Calculated properties

clean W(110) vs. amorphous SiO2 with 4.1 OH/nm², initial uptake of HfI4 after the inhibitor (dimethylamino)trimethylsilane (100 Pa; a full layer wherever it stays), at 10 Pa precursor by transition-state theory on rev-vdW-DF2//r2SCAN+rVV10 (no better than guessing on published processes) (remark: this method missed its lab check on sticking probabilities; first steps on ideal surfaces, not a film's selectivity; one patch of a glass that a learned potential made; the reference surface relaxed to a lower form; the slab has a lower form; this approach missed its lab check on selectivity; uptake on SiO2 may be too high; uptake on W(110) is rough) -> log10 of the uptake rate on W(110) over that on SiO2 (150 °C) 22.4, log10 of the uptake rate on W(110) over that on SiO2 (250 °C) 18.2